Calculated properties

GGA-PBE run on ordered In₀.₈Ga₀.₂P (Imm2), +1.5% [001] uniaxial strain finished: cell volume per atom = 25.6 Å^3/atom
DFT-LDA run on AgAsNF (R3m) finished: theoretical minimum direct band gap = 1.389 eV